ordered GeS₀.₂₅Se₀.₇₅ (Pm) | DFT (LDA) | B_0 44 GPa
Pd₆Si₂Ge (P6̄) | MACE-MPA-0 (machine-learned potential) | B_0 161 GPa
ordered In₀.₈Ga₀.₂As (Imm2) | PET-OMat-S (machine-learned potential) | B_0 50 GPa
ordered CuHf₀.₅Zr₁.₅ (Cm) | SevenNet-l3i5 (machine-learned potential) (remark: doubtful: it relaxed to a cell whose proportions differ from the given one's by over 8%) | B_0 90 GPa
Al₅SbP₂As₂ (P1) | PET-MAD-S 1.6 (machine-learned potential) | B_0 67 GPa
GaAlAsSb (R3m) | DFT (LDA) | B_0 64 GPa
AgCu₃O₂ (Cmce) | MACE-MPA-0 (machine-learned potential) | B_0 74 GPa
Hg₂MgZn₅S₄Te₄ (P1) | MACE-MPA-0+D3(BJ) (machine-learned potential) | B_0 48 GPa
Se (C2) | MACE-MPA-0+D3(BJ) (machine-learned potential) (remark: doubtful: it relaxed to a cell whose proportions differ from the given one's by over 8%) | B_0 21 GPa; vs measured: Se (P3121): bulk modulus = 9 GPa
RuNiGe2 (Pmn21) | PET-OMat-S (machine-learned potential) | B_0 156 GPa
ordered Ta₀.₅Nb₀.₅N (P6̄m2) | PET-OMAD-S (machine-learned potential) | B_0 305 GPa
InGa₂Al₂As₅ (Cm) | PET-OMAD-S (machine-learned potential) | B_0 62 GPa
Sr₄Li₄Al₃Sn (P3m1) | SevenNet-l3i5 (machine-learned potential) | B_0 23 GPa
TaNb₃As₂P₂ (Cm) | PET-OMAD-S (machine-learned potential) | B_0 172 GPa
ordered PdSn₀.₅Ge₀.₅ (Pmn2₁) | SevenNet-0 (machine-learned potential) | B_0 104 GPa
Sn₂GeSiO₈ (C2/m) | MACE-MPA-0 (machine-learned potential) | B_0 206 GPa
K5Cl3Br2 (C2/m) | DFT-PBE | B_0 15 GPa
LuSc₅Ta₂O₁₄ (C2) | MACE-MPA-0 (machine-learned potential) | B_0 148 GPa
Ca₂Si (Fm3̄m) | DFT-PBE | B_0 37 GPa
Al₃PAs₂ (Imm2) | MACE-MPA-0 (machine-learned potential) | B_0 89 GPa
In₃PAsSb (Cm) | PET-MAD-S 1.6 (machine-learned potential) | B_0 54 GPa
FeCoNi₂ (P4mm) | PET-OMat-S (machine-learned potential) | B_0 176 GPa
TiTaRu2 (P4/mmm) | PET-OMat-S (machine-learned potential) | B_0 225 GPa
Nb₃Mo₃N₄ (P4mm) | SevenNet-0 (machine-learned potential) | B_0 242 GPa